DFT results

Compound & Space group & Case & Method & Result \\
\hline
monoclinic La2Na2O2I5 & C2/m, monoclinic & - & r²SCAN & average volume per atom 30.9 A^3/atom \\
Cs2HfCl6 & Fm-3m & gap: HSE06 & the Bethe-Salpeter equation (on r2SCAN's bands) & lowest singlet exciton binding energy from the Bethe–Salpeter equation 1.937 eV; splitting between the lowest singlet and the lowest bright exciton 368 meV; first bright exciton's total oscillator strength 1.66 per nm³; first bright exciton's oscillator strength in its most strongly absorbed polarisation 1.7 per nm³; exciton singlet–triplet splitting 231.3 meV \\
Na2CuAlP2 & Ibam & - & HSE & calculated bandgap energy 1.97 eV \\
monoclinic FeMnO3 & Cm, monoclinic & - & r²SCAN & ΔE_f -1.79 eV atom⁻¹ \\
B2 OsTi & - & - & GGA-PBE & bulk elastic modulus 248 GPa \\
monoclinic Li2CoSiO4 (lithium cobalt silicate) & Cm, monoclinic & - & r2SCAN+U & ρ 3.35 g/cc; formation energy with respect to competing phases 31 meV/atom \\
monoclinic MoCa2N3 & C2/m, monoclinic & - & GGA-PBE & calculated bandgap energy 0.86 eV \\
cubic NbTi & Pm-3m, cubic & - & GGA-PBE & ΔE_f 0.08 eV atom⁻¹ \\
rhombohedral Lu4Ba3O9 & R3, rhombohedral & - & r²SCAN & magnetic moment per atom 0.00 μB per atom \\
rhombohedral Eu4N3Cl & R-3m, rhombohedral & - & r²SCAN & average volume per atom 18.5 A^3/atom \\
NaAs4O6Cl & P6/mmm & - & r2SCAN+rVV10 & ρ 3.72 g/cc; atomization energy per atom 4.04 eV atom⁻¹ \\
tetragonal Sn2Cs2IBr5 & P4/mbm, tetragonal & - & r2SCAN+rVV10 & average volume per atom 39.1 A^3/atom \\
orthorhombic FeMnCsS3 & C222_1, orthorhombic & - & r²SCAN & magnetic moment per atom 0.00 μB per atom \\
RhPSe & P213 & - & HSE & calculated bandgap energy 1.86 eV \\
tetragonal FeN (iron mononitride) & P4_2/mmc, tetragonal & - & PBE, unrelaxed & avg. AM spin splitting (DFT-PBE) 0.398 eV; PBE maximum altermagnetic splitting ΔE_max 1.17 eV; PBE transport spin polarisation along the most favourable direction 21 %; maximum local magnetic moment (PBE) 2.27 μ_B \\
orthorhombic K3VS4 (potassium tetrathiovanadate) & Cmc2_1, orthorhombic & spin-restricted & GGA-PBE & calculated bandgap energy 1.55 eV \\
wurtz-stannite HgCu2SiS4 & - & - & r²SCAN & ΔE_f -0.49 eV atom⁻¹ \\
SrCu(SeO3)2 & C2/c & - & constrained RPA (on PBEsol's bands without spin) & ion-to-ion electron-transfer cost over the orbitals' spread due to hopping 6.51; cRPA U/W ratio of the frontier d bands 8.52; partially screened Coulomb interaction U of the frontier d bands (cRPA) 3.3 eV \\
BeSiB2O6 & P1 & - & HSE & magnetic moment per atom 0.00 μB per atom \\
KIr4Ge2 & Cmmm & no spin & r²SCAN & ρ 11.74 g/cc; atomization energy per atom 5.41 eV atom⁻¹; density of states at the Fermi level 0.778 per eV per atom \\
orthorhombic Pt3NiO6 & Cmmm, orthorhombic & - & r²SCAN & average volume per atom 11.1 A^3/atom \\
tetragonal SnMnNa2P & P4/nmm, tetragonal & - & r²SCAN & calculated bandgap energy 0.00 eV \\
tetragonal Ni4TmB4 & P4_2/nmc, tetragonal & - & GGA-PBE & ρ 8.37 g/cc; formation energy with respect to competing phases 30 meV/atom; density of states at the Fermi level 0.67 per eV per atom \\
cubic PdCo2Fe & Fm-3m, cubic & - & r²SCAN & ρ 9.33 g/cc; formation energy with respect to competing phases 170 meV/atom; atomization energy per atom 4.51 eV atom⁻¹; density of states at the Fermi level 0.83 per eV per atom \\